PBEsol run on LaPtInGa2 in P4/nmm, tetragonal finished: volume per atom = 21 Å³/atom
MACE-MPA-0 (machine-learned potential) run on PbSe2 in I4/mcm, tetragonal finished: volume per atom = 27 Å³/atom
PET-OMat-S (machine-learned potential) run on ZrNbVGe6 in P2, monoclinic finished: volume per atom = 17 Å³/atom
SevenNet-0 (machine-learned potential) run on CuAl4 in R-3m, rhombohedral (remark: doubtful: it relaxed to a cell whose proportions differ from the given one's by over 8%) finished: volume per atom = 15 Å³/atom
PET-OMat-S (machine-learned potential) run on LaScNi2Si2 in P-3m1, trigonal finished: volume per atom = 18 Å³/atom
MACE-MPA-0 (machine-learned potential) run on InGaB2As3Sb in P1, triclinic finished: volume per atom = 21 Å³/atom
LDA run on Nb2SnTe6 in C2/m, monoclinic finished: volume per atom = 27 Å³/atom
MACE-MPA-0 (machine-learned potential) run on Ni2AuGa in Pmma, orthorhombic finished: volume per atom = 13 Å³/atom